{"formula": "amorphous SiO2 with 4.1 OH per nm²", "case": "MoCl5 adsorbed on a full inhibitor layer of butyl(dimethylamino)dimethylsilane (bound by SiMe2(nBu)(NMe2) + H* → SiC6H15* + C2H7N; 2.1 per nm²), less one molecule per cell,, 1.45 nm² cell", "xc": "transition-state theory on r2SCAN+rVV10", "remark": "not checked against measurements; one patch of a glass that a learned potential made; the slab has a lower form; with estimated vibrations", "k_B T² d ln k_des/dT for molecular desorption at 400 °C [eV]": 0.53, "log10(A_des / s⁻¹) for molecular desorption at 400 °C": 16.5, "log10 of the molecular desorption rate constant in s⁻¹ at 250 °C": 11.4, "log10 of the molecular desorption rate constant in s⁻¹ at 400 °C": 12.6}